DFT results

We ran HSE06-D3(BJ)//r2SCAN+rVV10 with a ωB97M-V cluster correction on the etch step (*Ge)(*GeF)2GeF + HCl(g) → (*Ge)(*GeF)GeClF + *GeHF (HCl breaking the Ge-Ge chain bond) on Ge(110):F (1 F per top Ge) (in-plane cell area of 1.36 nm²) (remark: r2SCAN+rVV10 missed its lab check on barriers) and found that its reaction barrier measured from the adsorbed initial state is 2.19 eV, its relative TS energy (separated reactants = 0) is 1.89 eV, its back-reaction barrier is 1.41 eV and its overall activation energy (maximum energy increase from any state to any subsequent state) is 2.19 eV.

When the complex formed by substitutional Sb and substitutional Au in diamond cubic silicon (charge 0, spin 1, about C3v symmetry, nucleus: Si with 4 Si at 2.36 Å, 5.9 Å from the atom with the most spin, mean of 6 alike) is calculated with hybrid DFT (HSE06) (remark: the ground state is unsure; the isotropic part lacks core polarization), the ²⁹Si isotropic hyperfine coupling constant is -11.8 MHz and the anisotropic HF interaction constant b for ²⁹Si (defined by A∥ = a + 2b) is -2.26 MHz.

When O diffusion along the coincidence interface of Cu(001) with TiN(001) (13:9 heterointerface supercell, azimuthal angle 33.7°, misfit strain of 1.5% and 1.5% accommodated in TiN) is calculated with DFT (r2SCAN) (remark: this method missed its lab check; an idealized interface), the Q along [110] (formation + migration) is 1.18 eV, the Q along [-110] (formation + migration) is 1.18 eV, the change in diffusion activation energy from bulk to boundary (direction of lowest activation energy) is 0.58 eV and the minimum Qgb plus segregation energy, relative to lattice diffusion is -1.62 eV.

When the complex formed by N-site O and Ga-site Mn in wurtzite gallium nitride (minimum-energy configuration at every charge state) is calculated with hybrid DFT (HSE06) (remark: the pair may not be bound; not checked against measurements), the (+2/+1) CTL above the VBM is 0.29 eV, the linear pressure coefficient of ε(+2/+1) − E_VBM is 2 meV/GPa and the linear pressure coefficient of E_CBM − ε(+2/+1) is 36 meV/GPa.